Computed values

| Crystal | System | Theory | Remark | Result |
|---|---|---|---|---|
| otherwise H-terminated Si(001)-(2×1) | reaction Si3H8(g) → Si3H7* + H* (dissociative adsorption) at neighbouring atoms of two dimers in one row (bare Si and bare Si), periodic surface cell, 2.36 nm² | transition-state theory on rev-vdW-DF2//r2SCAN+rVV10 | r2SCAN+rVV10 missed its lab check on barriers | log10 of the rate constant of crossing the barrier in s⁻¹ (from the adsorbed state, 1000 °C) 12.0 |
| clean InAs(001)-β2(2×4) | reaction GaCl3(g) → GaCl2* + Cl* (dissociative adsorption; GaCl2 goes to the As atom and Cl to the In atom) at a threefold atom at the trench's edge and the dimer atom that it bears (bare In and bare As), 2.96 nm² cell | transition-state theory on RPBE//r2SCAN+rVV10 | r2SCAN+rVV10 missed its lab check on barriers; a lower path may exist | log10 of the rate constant of crossing the barrier in s⁻¹ (from the adsorbed state, 400 °C) 8.0; log10 of the rate constant of crossing the barrier in s⁻¹ (from the adsorbed state, 550 °C) 8.9; log10 of the rate constant of crossing the barrier in s⁻¹ (from the adsorbed state, 700 °C) 9.5 |
| pristine Co(0001) surface | reaction NMe2* + H* → HNMe2 (ligand's removal by adsorbed hydrogen; following HNMe2 → NMe2* + H*), periodic surface cell, 0.84 nm² | transition-state theory on rev-vdW-DF2//r2SCAN+rVV10 | not checked against measurements | log10 of the rate constant of crossing the barrier in s⁻¹ (100 °C) -1.7; log10 of the rate constant of crossing the barrier in s⁻¹ (200 °C) 1.5; log10 of the rate constant of crossing the barrier in s⁻¹ (300 °C) 3.6; log10 of the rate constant of crossing the barrier in s⁻¹ (400 °C) 5.1 |
| α-cristobalite SiO2(101) with 4.9 single silanols per nm² | reaction O-Si(SiCl3)(OH)2* + H2O → O-Si(OH)3* + SiHCl3 (co-reactant's ligand exchange; following O-H* + Si2Cl6 → O-Si(SiCl3)Cl2* + HCl and then O-Si(SiCl3)Cl2* + H2O → O-Si(SiCl3)Cl(OH)* + HCl and then O-Si(SiCl3)Cl(OH)* + H2O → O-Si(SiCl3)(OH)2* + HCl; the grafted Si is bonded to one O of the surface; SiCl3 = trichlorosilyl), 1.63 nm² cell | transition-state theory on r2SCAN+rVV10 | this method missed its lab check on barriers; a higher saddle may lie on the way | log10 of the rate constant of crossing the barrier in s⁻¹ (from the adsorbed state, 300 °C) 1.9; log10 of the rate constant of crossing the barrier in s⁻¹ (from the adsorbed state, 400 °C) 3.3 |
| amorphous Si2N2O with 1.7 NH2, 3.4 OH and 3.4 NH per nm² | reaction NH2* + H2O → OH* + NH3 (surface group's replacement), slab area 1.18 nm² per cell | transition-state theory on RPBE//r2SCAN+rVV10 | not checked against measurements; its edge-sharing tetrahedra may be unusually reactive; one patch of a glass that a learned potential made | log10 of the rate constant of crossing the barrier in s⁻¹ (from the adsorbed state, 300 °C) 2.5 |
| TiO2(101) (anatase), bare | reaction SiH2Cl2 → SiH2Cl* + Cl* (dissociative adsorption), slab area 1.16 nm² per cell | transition-state theory on rev-vdW-DF2//r2SCAN+rVV10 | r2SCAN+rVV10 missed its lab check on barriers; other bonds change too | log10 of the rate constant of crossing the barrier in s⁻¹ (from the adsorbed state, 400 °C) 10.3 |
| clean (110) surface of InP | reaction GaCl3(g) → GaCl2* + Cl* (dissociative adsorption; GaCl2 goes to the P atom and Cl to the In atom) at two bonded surface atoms (bare In and bare P), periodic surface cell, 1.47 nm² | transition-state theory on ωB97M-V//r2SCAN+rVV10 | r2SCAN+rVV10 missed its lab check on barriers | log10 of the rate constant of crossing the barrier in s⁻¹ (from the adsorbed state, 400 °C) 6.7; log10 of the rate constant of crossing the barrier in s⁻¹ (from the adsorbed state, 550 °C) 7.9; log10 of the rate constant of crossing the barrier in s⁻¹ (from the adsorbed state, 700 °C) 8.7 |
| HfF4 surface with (100) orientation | ligand transfer F* + GaCl3 → Cl* + GaFCl2, which hands Cl to a top Hf atom (originally bonded to 6 F), 1.52 nm^2 surface supercell | transition-state theory on HSE06-D3(BJ)//r2SCAN+rVV10 | r2SCAN+rVV10 missed its lab check on barriers; a higher saddle may lie on the way; the products lie above the transition state | log10 of the rate constant of crossing the barrier in s⁻¹ (from the adsorbed state, 150 °C) 6.3; log10 of the rate constant of crossing the barrier in s⁻¹ (from the adsorbed state, 250 °C) 7.4; log10 of the rate constant of crossing the barrier in s⁻¹ (from the adsorbed state, 350 °C) 8.2 |
| F/Si0.5Ge0.5(100)-(2×1) at a coverage of one F on each dimer atom | etch step (*GeF)(*Si)2SiF + HF(g) → (*Si)2SiF2 + *GeHF (HF breaking the Si-Ge dimer bond), 1.22 nm² surface cell, reaction at Si breaking its 2.47 Å bond, initial-state bond distances 1.60 Å (F), 2.35 Å (Si), 2.36 Å (Si) and 2.47 Å (Ge) | transition-state theory on rev-vdW-DF2//r2SCAN+rVV10 | r2SCAN+rVV10 missed its lab check on barriers; one random arrangement of the alloy | log10 of the rate constant of crossing the barrier in s⁻¹ (from the adsorbed state, 25 °C) -8.1; log10 of the rate constant of crossing the barrier in s⁻¹ (from the adsorbed state, 250 °C) 0.8; log10 of the rate constant of crossing the barrier in s⁻¹ (from the adsorbed state, 600 °C) 5.6 |
| otherwise H-passivated 3C-SiC(001)-2×1 | reaction H(g) + CH3* → CH2* + H2(g) (abstraction by a radical) at a surface Si atom, neighbouring Si site occupied by H, cell area 1.52 nm² | transition-state theory on r2SCAN+rVV10 | this method missed its lab check on barriers; a lower path may exist; the surface has already gained unpaired spins | log10 of the rate constant of crossing the barrier in s⁻¹ (from the adsorbed state, 1100 °C) 11.8; log10 of the rate constant of crossing the barrier in s⁻¹ (from the adsorbed state, 1350 °C) 12.2; log10 of the rate constant of crossing the barrier in s⁻¹ (from the adsorbed state, 1600 °C) 12.5 |
| (01-12) GaF3 with one additional GaF3 unit | ligand transfer F* + AlCl(CH3)2 → CH3* + AlFCl(CH3), which hands CH3 to the added Ga atom (originally bonded to 6 F), 2.01 nm^2 surface supercell | transition-state theory on HSE06-D3(BJ)//r2SCAN+rVV10 | r2SCAN+rVV10 missed its lab check on barriers; a higher saddle may lie on the way; a lower path may exist; the barrier may be largely the molecule's release from another site | log10 of the rate constant of crossing the barrier in s⁻¹ (from the adsorbed state, 150 °C) -7.7; log10 of the rate constant of crossing the barrier in s⁻¹ (from the adsorbed state, 250 °C) -3.9; log10 of the rate constant of crossing the barrier in s⁻¹ (from the adsorbed state, 350 °C) -1.2 |
| β-Si3N4(0001) with 6.0 NH2 and 6.0 NH per nm² | etch step (*N)2SiF2 + HF(g) + MeOH(g) → (*N)SiF3 + *NH + CH3OH(g) (HF breaking the Si-N back bond, with MeOH as the proton's relay; once the site has reacted with 1 HF; the site also has a dative bond to *NH2), 1.50 nm² cell | transition-state theory on RPBE//r2SCAN+rVV10 | r2SCAN+rVV10 missed its lab check on barriers; a higher saddle may lie on the way; a lower path may exist | log10 of the rate constant of crossing the barrier in s⁻¹ (from the adsorbed state, 25 °C) -16.9; log10 of the rate constant of crossing the barrier in s⁻¹ (from the adsorbed state, 250 °C) -4.0; log10 of the rate constant of crossing the barrier in s⁻¹ (from the adsorbed state, 600 °C) 2.9 |
| bare Cu2O(111) | reaction ZnEt2 → ZnEt* + Et* (dissociative adsorption), slab area 1.24 nm² per cell | transition-state theory on r2SCAN+rVV10 | this method missed its lab check on barriers; the reference surface relaxed to a lower form | log10 of the rate constant of crossing the barrier in s⁻¹ (from the adsorbed state, 100 °C) 7.0; log10 of the rate constant of crossing the barrier in s⁻¹ (from the adsorbed state, 200 °C) 8.4; log10 of the rate constant of crossing the barrier in s⁻¹ (from the adsorbed state, 300 °C) 9.3; log10 of the rate constant of crossing the barrier in s⁻¹ (from the adsorbed state, 400 °C) 10.0 |
| otherwise adsorbate-free GaSb(110) surface | reaction C2H5* + H* → C2H6(g) (recombinative desorption) at two top atoms that face each other across a trough (Ga-C2H5 and Sb-H), periodic surface cell, 1.58 nm² | transition-state theory on rev-vdW-DF2//r2SCAN+rVV10 | r2SCAN+rVV10 missed its lab check on barriers | log10 of the rate constant of crossing the barrier in s⁻¹ (400 °C) 5.9; log10 of the rate constant of crossing the barrier in s⁻¹ (550 °C) 7.1; log10 of the rate constant of crossing the barrier in s⁻¹ (700 °C) 8.0 |
| adsorbate-free RuO2(110) | etch step *OH + *OH → *O + H2O(g) (H2O forming from OH and a neighbouring OH; once the site has reacted with 2 HF), 1.18 nm^2 surface supercell | transition-state theory on rev-vdW-DF2//r2SCAN+rVV10 | not checked against measurements; its electronic state is in doubt; r2SCAN+rVV10's magnetism here may be an artefact; the initial surface may have a lower form; the products lie above the transition state | log10 of the rate constant of crossing the barrier in s⁻¹ (25 °C) -17.8; log10 of the rate constant of crossing the barrier in s⁻¹ (250 °C) -4.3; log10 of the rate constant of crossing the barrier in s⁻¹ (600 °C) 3.0 |
| fluorinated m-ZrO2(-111), F areal density 18.0 × 10¹⁴ cm⁻² | ligand transfer F* + AlCl2(CH3) → Cl* + AlFCl(CH3), which hands Cl to a top Zr atom (originally bonded to 5 F and 3 O), 1.33 nm^2 surface supercell | transition-state theory on ωB97M-V//r2SCAN+rVV10 | r2SCAN+rVV10 missed its lab check on barriers; a higher saddle may lie on the way; the barrier may be largely the molecule's release from another site; the products lie above the transition state; the starting site has a lower form; the surface is metastable, as it has a lower form | log10 of the rate constant of crossing the barrier in s⁻¹ (from the adsorbed state, 150 °C) 6.0; log10 of the rate constant of crossing the barrier in s⁻¹ (from the adsorbed state, 250 °C) 7.2; log10 of the rate constant of crossing the barrier in s⁻¹ (from the adsorbed state, 350 °C) 8.0 |
| hydroxylated (0001) surface of α-Al2O3 with a bridging OH density of 15.3 nm⁻² | reaction O-H* + (O)2BCl* → (O)3B* + HCl (later ligand exchange; following O-H* + BCl3 → O-BCl2* + HCl and then O-H* + O-BCl2* → (O)2BCl* + HCl; the grafted B is bonded to two O and one OH of the surface), periodic surface cell, 1.37 nm² | transition-state theory on HSE06-D3(BJ)//r2SCAN+rVV10 | r2SCAN+rVV10 missed its lab check on barriers; the products lie above the transition state | log10 of the rate constant of crossing the barrier in s⁻¹ (100 °C) 10.3; log10 of the rate constant of crossing the barrier in s⁻¹ (200 °C) 10.8; log10 of the rate constant of crossing the barrier in s⁻¹ (300 °C) 11.2; log10 of the rate constant of crossing the barrier in s⁻¹ (400 °C) 11.4 |
| H-covered InN(000-1) | reaction H* + H* → H2(g) (recombinative desorption) at two neighbouring top atoms (N-H and N-H), H on three top atoms in four, 1.30 nm² cell | transition-state theory on HSE06-D3(BJ)//r2SCAN+rVV10 | r2SCAN+rVV10 missed its lab check on barriers; a spin crossing wasn't calculated | log10 of the rate constant of crossing the barrier in s⁻¹ (400 °C) -21.9; log10 of the rate constant of crossing the barrier in s⁻¹ (550 °C) -15.3; log10 of the rate constant of crossing the barrier in s⁻¹ (700 °C) -10.6 |
| Ge(110), with one H on each top Ge atom | etch step (*Ge)(*GeH)2GeH + HF(g) + H2O(g) → (*GeH)2GeHF + *GeH + H2O(g) (HF breaking the Ge-Ge back bond, with H2O as the proton's relay), 1.36 nm² cell | transition-state theory on HSE06-D3(BJ)//r2SCAN+rVV10 | r2SCAN+rVV10 missed its lab check on barriers; this method's largest rise lies between other states | log10 of the rate constant of crossing the barrier in s⁻¹ (from the adsorbed state, 25 °C) -19.6; log10 of the rate constant of crossing the barrier in s⁻¹ (from the adsorbed state, 250 °C) -6.9; log10 of the rate constant of crossing the barrier in s⁻¹ (from the adsorbed state, 600 °C) -0.4 |
| Cl-covered Ta(110) (0.8 Cl atoms per nm² on the terrace) | etch step *TaOCl2 + *Cl → TaOCl3(g) (the Ta is an adatom, and takes Cl from the terrace), 1.23 nm^2 surface supercell | transition-state theory on rev-vdW-DF2//r2SCAN+rVV10 | not checked against measurements; a higher saddle may lie on the way; the products lie above the transition state | log10 of the rate constant of crossing the barrier in s⁻¹ (25 °C) 2.4; log10 of the rate constant of crossing the barrier in s⁻¹ (250 °C) 6.9; log10 of the rate constant of crossing the barrier in s⁻¹ (600 °C) 9.2 |
| bare TiN(100) | etch step O2(g) → 2 O (each on 1 Ti) (O2 breaking its O-O bond), 1.16 nm² cell | transition-state theory on RPBE//r2SCAN+rVV10 | not checked against measurements | log10 of the rate constant of crossing the barrier in s⁻¹ (from the adsorbed state, 25 °C) 10.7; log10 of the rate constant of crossing the barrier in s⁻¹ (from the adsorbed state, 250 °C) 11.8 |
| OH-terminated amorphous InGaZnO4 (6.9 OH nm⁻²) | reaction O-H* + ZrCl4 → O-ZrCl3* + HCl (first ligand exchange), slab area 1.16 nm² per cell | transition-state theory on r2SCAN+rVV10 | this method missed its lab check on barriers; a higher saddle may lie on the way; one patch of a glass that a learned potential made; other bonds change too; the products lie above the transition state | log10 of the rate constant of crossing the barrier in s⁻¹ (from the adsorbed state, 100 °C) -3.2; log10 of the rate constant of crossing the barrier in s⁻¹ (from the adsorbed state, 200 °C) 0.3; log10 of the rate constant of crossing the barrier in s⁻¹ (from the adsorbed state, 300 °C) 2.6; log10 of the rate constant of crossing the barrier in s⁻¹ (from the adsorbed state, 400 °C) 4.2 |
| YF3 surface with (010) orientation | ligand transfer F* + TiCl4 → Cl* + TiFCl3, which hands Cl to a top Y atom (originally bonded to 8 F), 1.66 nm^2 surface supercell | transition-state theory on HSE06-D3(BJ)//r2SCAN+rVV10 | r2SCAN+rVV10 missed its lab check on barriers; a higher saddle may lie on the way; a lower path may exist; the products lie above the transition state; the saddle may be that of another motion; this method's largest rise lies between other states | log10 of the rate constant of crossing the barrier in s⁻¹ (from the adsorbed state, 150 °C) 6.4; log10 of the rate constant of crossing the barrier in s⁻¹ (from the adsorbed state, 250 °C) 7.6; log10 of the rate constant of crossing the barrier in s⁻¹ (from the adsorbed state, 350 °C) 8.4 |
| otherwise bare Ge(111) (2×2) adatom surface | reaction H* + H* → H2(g) (recombinative desorption) at an adatom and the nearest rest atom (Ge-H and Sn-H), periodic surface cell, 1.66 nm² | transition-state theory on HSE06-D3(BJ)//r2SCAN+rVV10 | r2SCAN+rVV10 missed its lab check on barriers | log10 of the rate constant of crossing the barrier in s⁻¹ (300 °C) 2.3; log10 of the rate constant of crossing the barrier in s⁻¹ (400 °C) 3.9; log10 of the rate constant of crossing the barrier in s⁻¹ (500 °C) 5.1 |
| otherwise H-covered GaN(0001)-(2×2) N-adatom surface | reaction OH* + H* → H2O(g) (recombinative desorption) at an adatom and the nearest rest atom (N-H and Ga-OH), periodic surface cell, 1.05 nm² | transition-state theory on ωB97M-V//r2SCAN+rVV10 | r2SCAN+rVV10 missed its lab check on barriers; the products lie above the transition state; the saddle may be that of another motion | log10 of the rate constant of crossing the barrier in s⁻¹ (700 °C) -1.2; log10 of the rate constant of crossing the barrier in s⁻¹ (900 °C) 1.2; log10 of the rate constant of crossing the barrier in s⁻¹ (1100 °C) 3.0 |
| hydroxylated m-HfO2(-111), OH_t = 2.3 nm⁻² and OH_br = 2.3 nm⁻² (t = terminal, br = bridging) | reaction O-H* + HfCl4 → O-HfCl3* + HCl (first ligand exchange), periodic surface cell, 1.31 nm² | transition-state theory on ωB97M-V//r2SCAN+rVV10 | r2SCAN+rVV10 missed its lab check on barriers; other bonds change too | log10 of the rate constant of crossing the barrier in s⁻¹ (from the adsorbed state, 100 °C) -2.5; log10 of the rate constant of crossing the barrier in s⁻¹ (from the adsorbed state, 200 °C) 0.7; log10 of the rate constant of crossing the barrier in s⁻¹ (from the adsorbed state, 300 °C) 2.8; log10 of the rate constant of crossing the barrier in s⁻¹ (from the adsorbed state, 400 °C) 4.3 |
| otherwise bare GaP(110) surface | reaction SiH3* → SiH2* + H* (decomposition of an adsorbed fragment; the group's H moves to a surface Ga atom that is two bonds from its site, and its Si atom bonds to a surface P atom that is three or more bonds from its site) at two bonded surface atoms (Ga-SiH3 and P-H), slab area 1.25 nm² per cell | transition-state theory on RPBE//r2SCAN+rVV10 | r2SCAN+rVV10 missed its lab check on barriers | log10 of the rate constant of crossing the barrier in s⁻¹ (400 °C) 4.7; log10 of the rate constant of crossing the barrier in s⁻¹ (550 °C) 5.9; log10 of the rate constant of crossing the barrier in s⁻¹ (700 °C) 6.8 |
| bixbyite-structure In2O3(111) fluorinated to 3.4 F per nm² | ligand transfer F* + HBr → Br* + HF, which hands Br to a top In atom (originally bonded to 3 O and 3 F), 1.78 nm^2 surface supercell | transition-state theory on ωB97M-V//r2SCAN+rVV10 | r2SCAN+rVV10 missed its lab check on barriers; a barrierless path may exist; the reagent may bind far more strongly at the surface's O | log10 of the rate constant of crossing the barrier in s⁻¹ (from the adsorbed state, 150 °C) 5.6; log10 of the rate constant of crossing the barrier in s⁻¹ (from the adsorbed state, 250 °C) 6.7; log10 of the rate constant of crossing the barrier in s⁻¹ (from the adsorbed state, 350 °C) 7.4 |
| clean (110) surface of GaAs | reaction Zn(C2H5)2(g) → ZnC2H5* + C2H5* (dissociative adsorption; ZnC2H5 goes to the As atom and C2H5 to the Ga atom) at two top atoms that face each other across a trough (bare Ga and bare As), periodic surface cell, 1.35 nm² | transition-state theory on ωB97M-V//r2SCAN+rVV10 | r2SCAN+rVV10 missed its lab check on barriers | log10 of the rate constant of crossing the barrier in s⁻¹ (from the adsorbed state, 400 °C) 12.1; log10 of the rate constant of crossing the barrier in s⁻¹ (from the adsorbed state, 550 °C) 12.2; log10 of the rate constant of crossing the barrier in s⁻¹ (from the adsorbed state, 700 °C) 12.4 |